Computed values

formula & case & functional & remark & O 1s XPS peak position on a binding-energy scale zeroed at the adsorbate-free surface's vacuum level and calibrated with one measured line [eV] & O 1s CLS relative to the substrate component [eV] \\
\hline
CH3-functionalized a-SiO2 with 4.1 Si-CH3 sites per nm² & O atom (in C5H8O2; bonded to H and C) of reacted acetylacetone (enol) (turned into C6H11O2 (with CH3 from the slab, on Si)), adsorbed at an areal density of 0.69/nm² & HSE06 ΔSCF on r2SCAN+rVV10 geometries & its lab check passed, but had no case like this; one small patch, and a learned potential made the glass; other products may be lower & 537.54 & 0.26 \\